DFT-r2SCAN gives CaPtSbO6 in P-31c a ρλ figure of merit along the worst transport axis of 44.0 ×10⁻¹⁶ Ω m² and a current spin polarisation P of -100 %.
DFT-r2SCAN predicts that LaNi6Ga6 in Immm has a La 5d PDOS per atom integrated over occupied states of 2.6, an occupied La 5d band center relative to the Fermi level of -3.19 eV, a La 4f PDOS per atom integrated over occupied states of 0.2, an occupied La 4f band center relative to the Fermi level of -2.03 eV, a Ni 3d PDOS per atom integrated over occupied states of 8.8 and an occupied Ni 3d band center relative to the Fermi level of -2.02 eV.
r²SCAN + spin-orbit coupling predicts that RbScP2S6 in Fdd2 has a spin-splitting energy ΔE (VB) of 5 meV and a spin-splitting energy ΔE (CB) of 3 meV.
r²SCAN+rVV10 shifted to the HSE06 gap predicts that InIrSe3 in C2/m has a refractive index at 18° from [001] at a wavelength of 589 nm of 2.96, a n(589 nm) at 39° from the a axis of 4.15 and a refractive index along the b axis at 589 nm of 4.64.